First-principles data

| Crystal | Symmetry | Theory | Result | expt. |
|---|---|---|---|---|
| Th3AmO8 | R-3m | r2SCAN shifted to the HSE06 gap | refractive index at long wavelengths 2.09; electronic permittivity 4.38; refractive index at 589 nm 2.14; birefringence at long wavelengths 0.030; birefringence at 589 nm 0.029; onset of direct absorption at 1 per μm 2.68 eV | - |
| RbTl2CeI8 | P-1 | r2SCAN+rVV10 | sizes of spin moments (with spin-orbit coupling, Ce) 0.34 μB; net spin moment (with spin-orbit coupling) 0.25 μB per formula unit | - |
| SrHfBr6 | C2/m | DFT-HSE06 | calculated band gap 4.11 eV | - |
| KLaSiS4 | P21 | r2SCAN+rVV10 | shear modulus 14.4 GPa; Young's modulus 36.3 GPa; Poisson ratio 0.26; density 3.12 g/cm³; hydrostatic bulk modulus 24.4 GPa; universal anisotropy index 0.67 | KLaSiS4 (monoclinic): density 3.127 g/cm³ (single crystal, from X-ray cell) |
| NaCuH3 | P-1 | r2SCAN + spin-orbit coupling | valence spin splitting 0.00 meV; valence spin splitting coefficient α 0.00 eV Å; conduction spin splitting 0.00 meV; conduction spin splitting coefficient α 0.00 eV Å | - |
| BaNi6Ga12 | R-3m | DFT-r2SCAN | colour CIELAB (L*) 81; colour CIELAB (a*) 1; colour CIELAB (b*) 3; colour CIELAB (C*) 3 | - |
| LaMgCu2Ge2 | P-3m1 | DFT-r2SCAN | absorption of a small sphere in water (400 to 700 nm) 15 μm²/μm³; absorption of a small sphere in water (700 to 1350 nm) 8.0 μm²/μm³ | - |
| SrCuAgSn2 | I-4m2 | DFT-r2SCAN | interband ε2 (3 eV) 12; interband ε2 (5 eV) 5.6 | - |
| K2ReBr4F2 | C2/m | r2SCAN+rVV10 | sizes of spin moments (with spin-orbit coupling, Re) 1.34 μB | - |
| Sc4Rh2Ga | R-3m | DFT-r2SCAN | nearest neighbours (Sc–Rh) 2.73 Å; nearest neighbours (Sc–Ga) 2.86 Å | - |
| ScCuAgIn | F-43m | DFT-r2SCAN | volume 17.7 Å³ per atom | - |
| CdZnTe2 | Cm | r2SCAN+rVV10 shifted to the HSE06 gap | refractive index at 589 nm (along b) 3.06; refractive index at 589 nm (perpendicular to the bc plane) 3.06; refractive index at 589 nm (along c) 3.09 | - |
| Na3Cr2TiSe6 | C2/m | DFT-r2SCAN | hole mass (at 13° from a) 0.64 m_e; hole mass (along b) 2.9 m_e; hole mass (at 13° from the normal to the ab plane) 4.6 m_e | - |
| LaRuRhB2 | F222 | DFT-r2SCAN | reflectance (450 nm) 48 %; reflectance (550 nm) 48 %; reflectance (633 nm) 46 %; reflectance (650 nm) 46 % | - |
| spodiosite-type Ca2CrO4Cl | - | r2SCAN+U | elastic constant (C44) 39.2 GPa; elastic constant (C55) 26.3 GPa; elastic constant (C66) 37.5 GPa | - |
| AlTeS2 | R-3m | DFT-r2SCAN | unscreened plasma energy of free electrons 4.18 eV; least unscreened plasma energy over polarisations 1.26 eV; lowest plasmon 2.59 eV; interband onset 1.01 eV; width of clear window above plasmon 0.00 eV; sunlight absorbed by an opaque piece 52 % | - |